DFT results

compound; symmetry; case; theory; remark; result
Heusler FeCo2In; Fm-3m; at 6 GPa; r²SCAN; -; "mean Fermi velocity 4.839 10⁵ m/s; largest spin moment on one atom 2.973 μB"
CoAgZn2; P4/mmm; (001)-plane biaxial strain: +1%, cell clamped out of plane; PW91; -; mean Fermi velocity 4.751 10⁵ m/s
L12 Ni3Pt; Pm-3m; -; LDA (VWN); doubtful; mean Fermi velocity 2.294 10⁵ m/s
CdAg; Pm-3m; keeping the MgAg lattice; LDA; doubtful; mean Fermi velocity 15.01 10⁵ m/s